Simulation summary

Calculations on Be4CdTe5 (I-4m2) (+1.6% uniaxial strain along [001], other dimensions held) with r2SCAN yield a lowest zone-center optical phonon frequency (negative if imaginary) of 41.39 cm^-1. Calculations on tetragonal Y₂SbSe (P4/mmm, tetragonal) with LDA yield a lowest zone-center optical phonon frequency (negative if imaginary) of 67.70 cm^-1.